Simulation summary

Ac2HfN2O2 (I4/mmm, #139) was studied in mBEEF, where its ΔEf equals -2.58 eV per atom.
Within PBEsol, Pb3Nb2ZrO9 (P-3m1) is found to have a ΔEf of -2.19 eV per atom.
Within r²SCAN, Sr2CaIrS6 (P2_1/c, #14) is found to have a ΔEf of -1.43 eV per atom.
Pb4Sn3Se2Te5 (R3m, #160) was studied in PBEsol, where its ΔEf equals -0.38 eV per atom.
MnCo2In (Fm-3m, #225) was studied in RPA@PBEsol (remark: doubtful: it includes the strain energy of another functional's geometry), where its ΔEf equals 0.02 eV per atom.
Ti3S2Te4 (P3m1) was studied in r2SCAN+rVV10 (remark: doubtful: it includes the strain energy of another functional's geometry), where its ΔEf equals -1.08 eV per atom.
Sc2Cu11AuIn2 (I4/mmm, #139) was studied in PET-OMat-S (machine-learned potential), where its ΔEf equals -0.09 eV per atom.
Within r²SCAN, Sc2Ge2S7 (C2/m) is found to have a ΔEf of -1.03 eV per atom.
Within rev-vdW-DF2, WTa3Se8 (P-6m2) is found to have a ΔEf of -0.73 eV per atom.
Within MACE-MPA-0 (machine-learned potential), Sc4RhNi2Ga (R-3m, #166) is found to have a ΔEf of -0.65 eV per atom.
Within r²SCAN, Ba6Zn2AgIn3 (Immm) is found to have a ΔEf of -0.34 eV per atom.
Within WC, CoGaO3 (P6_3/mmc, #194) (remark: doubtful: it includes the strain energy of another functional's geometry) is found to have a ΔEf of -1.27 eV per atom.
Within r²SCAN, Mg2FeTaN4 (P2/m, #10) (remark: not the ground state; doubtful: it includes the strain energy of another functional's geometry) is found to have a ΔEf of -0.90 eV per atom.
Within PBEsol, InBiSe2 (C2/c, #15) is found to have a ΔEf of -0.31 eV per atom.
HfRu2Cu (P4/mmm, #123) was studied in RPA@r2SCAN, where its ΔEf equals -0.20 eV per atom.
Al4BPAs4 (Imm2, #44) was studied in PET-MAD-S 1.6 (machine-learned potential), where its ΔEf equals -0.40 eV per atom.
MnAu2Sn (Fm-3m, #225) was studied in PBEsol, where its ΔEf equals 0.00 eV per atom.
Within PBEsol, TaGeBi (P4/nmm) is found to have a ΔEf of -0.03 eV per atom.
Nb2Co2In (P4/mbm) was studied in BEEF-vdW, where its ΔEf equals -0.10 eV per atom.
Within r²SCAN, CdZnSeTe (Cc) is found to have a ΔEf of -0.67 eV per atom.
W2TiSi2C5 (P3m1, #156) was studied in r²SCAN, where its ΔEf equals 0.13 eV per atom.
Ag2CdPbSSe3 (Amm2, #38) was studied in MACE-MPA-0 (machine-learned potential), where its ΔEf equals -0.24 eV per atom.
ordered WReSe2.5Te1.5 (P3m1, #156) was studied in TM (remark: doubtful: it includes the strain energy of another functional's geometry), where its ΔEf equals -0.21 eV per atom.
Within r²SCAN, ordered InZr0.5Ti0.5F5 (C2/m, #12) (remark: doubtful: it includes the strain energy of another functional's geometry) is found to have a ΔEf of -3.24 eV per atom.